1. LaNiSiN in P4/nmm: GGA-PBEsol density of states within about 0.2 eV of the Fermi level 0.483 states/eV per atom, shear modulus (Hill average) 70.52 GPa, Young's modulus (Hill average) 183.0 GPa, elastic constant C11 211.1 GPa, elastic constant C12 108.1 GPa, elastic constant C13 110.6 GPa
2. tetragonal CaMgAu$_{2}$Sn in I$\bar{4}$m2, No. 119: GGA-PBEsol density of states within about 0.2 eV of the Fermi level 0.538 states/eV per atom, shear modulus (Hill average) 13.38 GPa, Young's modulus (Hill average) 37.75 GPa, elastic constant C11 72.43 GPa, elastic constant C12 65.79 GPa, elastic constant C13 65.19 GPa
3. tetragonal Ti$_{4}$RhAu$_{3}$ in I4/mmm, No. 139: HSE12 density of states within about 0.2 eV of the Fermi level 0.787 states/eV per atom
4. orthorhombic Hf$_{2}$PdSi$_{2}$ in Immm, No. 71: r2SCAN+D3(BJ) density of states within about 0.2 eV of the Fermi level 0.484 states/eV per atom
5. trigonal CaLaZn$_{3}$In in P3m1, No. 156: GGA-PBEsol density of states within about 0.2 eV of the Fermi level 0.804 states/eV per atom, shear modulus (Hill average) 26.05 GPa, Young's modulus (Hill average) 66.37 GPa, elastic constant C11 97.76 GPa, elastic constant C12 28.69 GPa, elastic constant C13 37.03 GPa
6. rhombohedral Ba$_{2}$CuZn in R3m, No. 160, P = 3 GPa: r²SCAN density of states within about 0.2 eV of the Fermi level 0.845 states/eV per atom, mean Fermi velocity 3.851 10⁵ m/s
7. WMoVCrC2 in P4mm: vdW-DF3-opt1 density of states within about 0.2 eV of the Fermi level 0.459 states/eV per atom
8. La3Sn in Pm-3m: WC density of states within about 0.2 eV of the Fermi level 1.296 states/eV per atom
9. trigonal ReSeTe in P3m1, No. 156: v2-sregTM density of states within about 0.2 eV of the Fermi level 0.776 states/eV per atom, mean Fermi velocity 3.430 10⁵ m/s
10. orthorhombic NbTaB$_{2}$ in Pmc2$_{1}$, No. 26: r2SCAN+SOC density of states within about 0.2 eV of the Fermi level 0.192 states/eV per atom
11. rhombohedral La$_{2}$AsTe in R$\bar{3}$m, No. 166, (11$\bar{2}$0) biaxial strain, ε = +0.5%: LDA density of states within about 0.2 eV of the Fermi level 0.387 states/eV per atom, mean Fermi velocity 6.276 10⁵ m/s, energy relative to the unstrained cell 0.610 meV/atom, mean in-plane stress, positive in tension 0.651 GPa
12. trigonal PdCuSb$_{2}$ in P$\bar{3}$m1, No. 164: HISS density of states within about 0.2 eV of the Fermi level 0.302 states/eV per atom
13. orthorhombic Ni$_{3}$S in Cmcm, No. 63: r²SCAN density of states within about 0.2 eV of the Fermi level 0.827 states/eV per atom
14. orthorhombic CoNiGeSi in Pmc2$_{1}$, No. 26, with the lattice vectors of PdNiGeSi: HSE density of states within about 0.2 eV of the Fermi level 0.261 states/eV per atom
15. orthorhombic TaNiB in Cmcm, No. 63: r²SCAN density of states within about 0.2 eV of the Fermi level 0.322 states/eV per atom, Drude plasma energy (mean over directions) 3.611 eV, resistivity times mean free path, ρλ (mean over directions) 16.81 10⁻¹⁶ Ω m²
16. PtTe in P42/mmc: r²SCAN density of states within about 0.2 eV of the Fermi level 0.092 states/eV per atom